First-principles data

cubic (B1) Al₀.₆₇Sc₀.₃₃N with 8.33% cation-site Be and 8.33% anion-site O substitution (stress-free, one quasi-random Al28Sc16Be4N44O4 cell) was studied in DFT (LDA) (remark: the same calculation in HSE06 missed its lab check), where its calculated Eg (counting any defect levels) equals 1.37 eV.

Within r²SCAN+rVV10, t-Hf₀.₅Zr₀.₅O₂:Ga (P42/nmc) with 6.25% Ga on the cation sublattice and 1.56% charge-compensating V_O on the O sublattice (clamped to the polar phase's (111) plane at 0% biaxial strain, in its own lowest orientation, one quasi-random Hf15Zr15Ga2O63 cell) (remark: not checked against measurements; the tetragonal cell is distorted, and is tetragonal only on average) is found to have a calculated Eg (counting any defect levels) of 4.66 eV.

a bilayer van der Waals heterostructure of HfS₂ on GaS in the antiparallel AbbA BaC configuration (sites lettered from the bottom, anions in capitals, strained to a common lattice) was studied in DFT (LDA) (remark: not checked against measurements), where its calculated Eg equals 0.80 eV.

polar orthorhombic (Pca21) HfO2 with B on 6.25% of the cation sites and compensating vacancies on 1.56% of the O sites (stress-free, one quasi-random Hf30B2O63 cell, uniform polarization reversal with oxygen crossing the cation planes, through Pbcm) was studied in HSE06 on r²SCAN+rVV10 geometries, where its calculated Eg (at the transition state) equals 4.88 eV.

Ca-doped polar orthorhombic ZrO₂ (Pca2₁) with Ca on 3.12% of cation sites and charge-compensating vacancies on 1.56% of O sites ((001) film at +3% biaxial strain, one quasi-random Zr31CaO63 cell, lowest unconstrained path found for polarization reversal in 32 formula units) was studied in HSE06 on r²SCAN+rVV10 geometries, where its calculated Eg (at the transition state) equals 5.04 eV.

Within HSE06 on r²SCAN+rVV10 geometries, Y-doped zinc-blende AlN (50% of cations replaced) (stress-free, one quasi-random Al24Y24N48 cell) (remark: this method missed its lab check) is found to have a calculated Eg (counting any defect levels) of 3.34 eV.

Within hybrid DFT (HSE06), (Zn, V)-codoped w-AlN with Zn on 25% and V on 12.5% of cation sites (stress-free, one quasi-random Al30Zn12V6N48 cell) (remark: this method missed its lab check) is found to have a calculated Eg (counting any defect levels) of 1.17 eV.

(Mg, Hf)-codoped w-Al₀.₇₅Sc₀.₂₅N with Mg on 8.33% and Hf on 8.33% of cation sites (stress-free, one quasi-random Al28Sc12Hf4Mg4N48 cell) was studied in hybrid DFT (HSE06) (remark: this method missed its lab check), where its calculated Eg (counting any defect levels) equals 3.66 eV.

Sr-doped polar orthorhombic HfO₂ (Pca2₁) with Sr on 6.25% of cation sites and charge-compensating vacancies on 3.12% of O sites ((111) film at 0% biaxial strain, one quasi-random Hf30Sr2O62 cell) was studied in HSE06 on r²SCAN+rVV10 geometries (remark: not checked against measurements), where its calculated Eg (counting any defect levels) equals 5.19 eV.

zinc blende Al0.75Sc0.25N with Ca on 4.17% of the cation sites and Zr on 4.17% of the cation sites (stress-free, one quasi-random Al32Sc12Zr2Ca2N48 cell) was studied in r²SCAN+rVV10 (remark: the same calculation in HSE06 missed its lab check), where its calculated Eg (counting any defect levels) equals 2.82 eV.

Within r²SCAN+rVV10, (Mg, Zr)-codoped w-Al₀.₇₅Sc₀.₂₅N with Mg on 4.17% and Zr on 4.17% of cation sites (stress-free, one quasi-random Al32Sc12Zr2Mg2N48 cell) (remark: the same calculation in HSE06 missed its lab check) is found to have a calculated Eg (counting any defect levels) of 3.35 eV.

wurtzite AlN alloyed with In at 50% of the cation sites (stress-free, one quasi-random Al24In24N48 cell) was studied in DFT (LDA) (remark: the same calculation in HSE06 missed its lab check), where its calculated Eg (counting any defect levels) equals 1.43 eV.

wurtzite GaN alloyed with Sc at 20.8% of the cation sites (stress-free, one quasi-random Ga38Sc10N48 cell, uniform polarization reversal through the layered hexagonal structure) was studied in HSE06 on r²SCAN+rVV10 geometries, where its calculated Eg (at the transition state) equals 2.75 eV.

(Ca, Ge)-codoped w-AlN with Ca on 8.33% and Ge on 8.33% of cation sites (stress-free, one quasi-random Al40Ca4Ge4N48 cell, uniform polarization reversal through the layered hexagonal structure) was studied in HSE06 on r²SCAN+rVV10 geometries, where its calculated Eg (at the transition state) equals 3.48 eV.

Within HSE06 on r²SCAN+rVV10 geometries, a 4-layer stack of BN in Ab Bc Ca Ac stacking (sites lettered from the bottom, anions in capitals) (remark: not checked against measurements) is found to have a calculated Eg of 5.41 eV.

Pbcn HfO₂ with Si on 6.25% of cation sites and uncompensated O vacancies on 1.56% of O sites (stress-free, one quasi-random Hf30Si2O63 cell) was studied in HSE06 on r²SCAN+rVV10 geometries (remark: not checked against measurements), where its calculated Eg (counting any defect levels) equals 2.73 eV.

Si-substituted ZrO₂ (monoclinic, P21/c) with a Si cation fraction of 6.25% (clamped to the polar phase's (001) plane at -2% biaxial strain, in its own lowest orientation, one quasi-random Zr30Si2O64 cell) was studied in r²SCAN+rVV10 (remark: not checked against measurements; the monoclinic phase is strongly distorted), where its calculated Eg (counting any defect levels) equals 4.51 eV.

Within r²SCAN+rVV10, layered hexagonal (held flat) Al0.75Sc0.25N with P on 8.33% of the anion sites (stress-free, one quasi-random Al36Sc12P4N44 cell) (remark: the same calculation in HSE06 missed its lab check) is found to have a calculated Eg (counting any defect levels) of 1.47 eV.

Within HSE06 on r²SCAN+rVV10 geometries, (Li, In)-codoped w-ZnO with Li on 4.17% and In on 4.17% of cation sites (stress-free, one quasi-random Zn44Li2In2O48 cell, uniform polarization reversal through the layered hexagonal structure) is found to have a calculated Eg (at the transition state) of 2.49 eV.

Within hybrid DFT (HSE06), wurtzite AlN with Li on 12.5% of the cation sites and Hf on 25% of the cation sites (stress-free, one quasi-random Al30Hf12Li6N48 cell) (remark: this method missed its lab check) is found to have a calculated Eg (counting any defect levels) of 2.80 eV.

rutile TiO₂ ((111) film clamped to the lattice of MoO2, space group C2/c) was studied in r²SCAN+rVV10 (remark: not checked against measurements), where its calculated Eg equals 2.43 eV.

Ce-substituted Hf₀.₅Zr₀.₅O₂ (monoclinic, P21/c) with a Ce cation fraction of 6.25% (clamped to the polar phase's (111) plane at +2% biaxial strain, in its own lowest orientation, one quasi-random Hf15Zr15Ce2O64 cell) was studied in r²SCAN+rVV10 (remark: not checked against measurements), where its calculated Eg (counting any defect levels) equals 2.59 eV.

Within DFT (r2SCAN), tetragonal P42/nmc HfO₂ with Ti substituting 12.5% of the cations (clamped to the polar phase's (111) plane at 0% biaxial strain, in its own lowest orientation, one quasi-random Hf28Ti4O64 cell) (remark: not checked against measurements; the tetragonal cell is distorted, and is tetragonal only on average) is found to have a calculated Eg (counting any defect levels) of 3.68 eV.

Within HSE06 on r²SCAN+rVV10 geometries, a heterostructure of monolayer BN on polar monolayer CuBiP₂Se₆ (√7×√7 on 1×1 cells, rotated by 19°, the polar layer strained to fit, the polar layer's dipole towards BN, which lies on its side with the Cu) (remark: not checked against measurements) is found to have a calculated Eg of 2.19 eV.

Sn-substituted HfO₂ (monoclinic, P21/c) with a Sn cation fraction of 18.8% (stress-free, one quasi-random Hf26Sn6O64 cell) was studied in DFT-PBEsol (remark: not checked against measurements), where its calculated Eg (counting any defect levels) equals 3.17 eV.

Within HSE06 on r²SCAN+rVV10 geometries, wurtzite GaN alloyed with Sc at 33.3% of the cation sites ((0001) film at -3% biaxial strain, one quasi-random Ga32Sc16N48 cell) (remark: this method missed its lab check) is found to have a calculated Eg (counting any defect levels) of 3.97 eV.

wurtzite GaN alloyed with B at 4.17% of the cation sites ((0001) film at -1% biaxial strain, one quasi-random Ga46B2N48 cell, uniform polarization reversal through the layered hexagonal structure) was studied in HSE06 on r²SCAN+rVV10 geometries, where its calculated Eg (at the transition state) equals 3.58 eV.

(Be, Sn)-codoped w-AlN with Be on 4.17% and Sn on 4.17% of cation sites (stress-free, one quasi-random Al44Be2Sn2N48 cell) was studied in hybrid DFT (HSE06) (remark: this method missed its lab check), where its calculated Eg (counting any defect levels) equals 4.83 eV.

tetragonal (P42/nmc) HfO2 with Si on 6.25% of the cation sites (clamped to the polar phase's (111) plane at +2% biaxial strain, in its own lowest orientation, one quasi-random Hf30Si2O64 cell) was studied in DFT-PBEsol (remark: not checked against measurements; the tetragonal cell is distorted, and is tetragonal only on average), where its calculated Eg (counting any defect levels) equals 4.43 eV.

Within DFT-PBEsol, oxygen-deficient antipolar Pbca Hf₀.₅Zr₀.₅O₂ with cation fractions of 3.12% La and 3.12% Al compensated by vacancies at 1.56% of the oxygen positions (stress-free, one quasi-random Hf15Zr15LaAlO63 cell) (remark: not checked against measurements) is found to have a calculated Eg (counting any defect levels) of 3.74 eV.

Within HSE06 on r²SCAN+rVV10 geometries, rutile TiO2 with 1 Hf for Ti in 8 formula units ((101) film clamped to the lattice of SnO2, space group P1) (remark: not checked against measurements; for one orientation of the dopants) is found to have a calculated Eg of 3.68 eV.

monoclinic (P21/c) ZrO2 with Al on 12.5% of the cation sites and Nb on 12.5% of the cation sites (stress-free, one quasi-random Zr24Al4Nb4O64 cell) was studied in r²SCAN+rVV10 (remark: not checked against measurements), where its calculated Eg (counting any defect levels) equals 3.35 eV.